| formula | space group | case | theory | remark | result | measured |
|---|---|---|---|---|---|---|
| BaCaHf2O6 | Imm2 | neutral O vacancy (site 2 of 3), 30-atom cell | r2SCAN+rVV10 | - | theoretical largest eigenvalue gap in the neighborhood of the Fermi level 2.980 eV; theoretical energy separation between the highest filled and lowest empty states 1.044 eV | - |
| ScNi2P2 | I4/mmm | neutral Sc-on-Ni antisite, 25-atom cell | DFT-PBEsol | - | electronic density of states near the Fermi level (within about 0.4 eV) 0.411 states/eV per atom | - |
| Sc2Cu2In(101) | #127 | 12.3 Å thick film | BEEF-vdW | - | electronic density of states near the Fermi level (within about 0.2 eV) 0.856 states/eV per atom | - |
| VIr8Ni2 | #2 | point defect Cu_Ir (site 4 of 4), site fraction 1/24 | DFT (r2SCAN) | - | electronic density of states near the Fermi level (within about 0.4 eV) 0.942 states/eV per atom | - |
| InAl3AsSb3(010) | #8 | 8.7 Å thick film | optPBE-vdW | doubtful: it includes the strain energy of another functional's geometry | surface energy 0.56 J m⁻² | - |
| SrZn2As2 | #139 | - | DFT-PBEsol | - | electronic density of states near the Fermi level (within about 0.2 eV) 0.029 states/eV per atom | - |
| Rh4Co | I4/m | - | SevenNet-0 (machine-learned potential) | without LO-TO splitting | maximum zone-center phonon frequency (no LO-TO splitting) 211 cm⁻¹ | - |
| monoclinic V6C5 | #12 | neutral point defect N_i, 33-atom host supercell | DFT-PBEsol | - | electronic density of states near the Fermi level (within about 0.4 eV) 0.515 states/eV per atom | - |
| Eu2H3Br | P-3m1 | (11-20) surface, 4.0 Å film | hybrid DFT (HSE06) | - | magnetic moment per atom 2.33 μ_B/atom | - |
| Y2GaSi2 | P4/mbm | Sn substituting for Ga, 1 in 6 | hybrid DFT (HSE06) | - | substitution energy 0.26 eV | - |
| CoNi3Si8 | #65 | neutral point defect V_Ni (site 2 of 2), 24-atom host supercell | DFT-PBEsol | - | electronic density of states near the Fermi level (within about 0.4 eV) 0.256 states/eV per atom | - |
| Mn2Fe(001) | #15 | 3.9 Å thick film | r2SCAN+rVV10 | doubtful: it includes the strain energy of another functional's geometry | surface energy 3.16 J m⁻² | - |
| In2GaAlO6 | #1 | neutral point defect V_In (4-fold site), 30-atom host supercell | DFT-PBEsol | - | net magnetic moment of the simulation cell (spin only) 3 μ_B; highest spin magnetic moment among all atomic sites 0.606 μ_B | - |
| Mo3PdSe8 | #148 | - | DFT (r2SCAN) | - | electronic density of states near the Fermi level (within about 0.4 eV) 0.299 states/eV per atom; degree of spin polarisation around EF -45.91 %; highest spin magnetic moment among all atomic sites 1.630 μ_B; E_mix (ref. PdSe2 and MoSe2, both Pa-3) -5.829 meV per atom | - |
| Fe2Si | P-62m | Cu substituting for Fe (13-fold site), 1 in 18 | DFT-PBEsol | - | electronic density of states near the Fermi level (within about 0.4 eV) 0.797 states/eV per atom; degree of spin polarisation around EF -44.59 %; net magnetic moment of the simulation cell (spin only) 31.32 μ_B; highest spin magnetic moment among all atomic sites 2.239 μ_B | - |
| Y2Sc4AlIn3N10 | #5 | - | DFT (r2SCAN) | - | directional harmonic mean hole mass ⟨1/mh*⟩⁻¹ 0.611 m0; E_mix (ref. YSc2In2N5 and YSc2Al2N5, both C2/m) 13.47 meV per atom | - |
| potassium perruthenate (KRuO4) | #88 | - | DFT (r2SCAN) | - | a 5.636 Å; lattice parameter c 12.66 Å | a = 5.609, c = 12.991 Å (scheelite type, X-ray diffraction) |
| Sr4RhAg | - | (010) film, about 14 Å thick (on the ordered crystal's own axes), with La for the outermost Sr | DFT-PBEsol | - | nearest-neighbor distance averaged over all atoms 2.992 Å; thickness t measured between outermost atomic centres 11.64 Å; distance from a substituent to the closest unsubstituted atom of the slab 2.673 Å | - |
| Ba9In4 | #2 | neutral point defect V_Ba (3-fold site), 26-atom host supercell | DFT-PBEsol | - | electronic density of states near the Fermi level (within about 0.4 eV) 1.142 states/eV per atom | - |
| Nb4AlC2P | P-6m2 | neutral C-on-P antisite, 32-atom cell | DFT (r2SCAN) | - | electronic density of states near the Fermi level (within about 0.4 eV) 0.373 states/eV per atom | - |
| Ti3Ru2Cu | P4/mmm | Mn substituting for Cu, 1 in 4 | PET-OMat-S (machine-learned potential) | - | substitution energy -0.54 eV | - |
| CuBSe2 | Pna21 | (010) surface, 7.3 Å film | N12-SX | - | IP 5.58 eV | - |
| Ti4NbRu5(110) | #123 | 6.5 Å thick film | r2SCAN+SOC | - | electronic density of states near the Fermi level (within about 0.2 eV) 0.729 states/eV per atom | - |
| TaPt12In3 | P4/mmm | Ge substituting for In (site 1 of 2), 1 in 6 | DFT (r2SCAN) | - | electronic density of states near the Fermi level (within about 0.4 eV) 0.429 states/eV per atom | - |
| Li2RhGa | #216 | neutral point defect Rh_Ga, 32-atom supercell, elemental reference states | DFT-PBEsol | doubtful | formation energy 1.77 eV | - |
| orthorhombic Cu2GeSe3 | Imm2 | Si substituting for Ge, 1 in 5 | DFT-PBEsol | doubtful: it relaxed to a cell whose proportions differ from the given one's by over 8% | electronic density of states near the Fermi level (within about 0.4 eV) 0.205 states/eV per atom | - |
| clinopyroxene cobalt metagermanate(001) | - | 4.9 Å thick film | GAM | - | IP 5.37 eV | - |
| MgLaRhGe2(100) | #119 | 6.2 Å thick film | PET-OMat-S (machine-learned potential) | - | surface energy 1.17 J m⁻² | - |
| Y6AlTe2 | #189 | neutral point defect Te_Y (11-fold site), 27-atom host supercell | hybrid DFT (HSE06) | - | electronic density of states near the Fermi level (within about 0.4 eV) 0.753 states/eV per atom | - |
| Ga3Al3N4P2 | P-4m2 | Se substituting for P, 1 in 8 | DFT-PBEsol | - | substitution energy 0.55 eV | - |
| TaMo3Se6Te2 | #1 | neutral point defect Mo_i, 24-atom supercell, elemental reference states | SG4 | doubtful: it includes the strain energy of another functional's geometry | formation energy 1.33 eV | - |
| La2YIn3Te6 | #12 | neutral point defect Te_i, 36-atom host supercell | hybrid DFT (HSE06) | - | theoretical largest eigenvalue gap in the neighborhood of the Fermi level 0.691 eV; theoretical energy separation between the highest filled and lowest empty states 0.691 eV | - |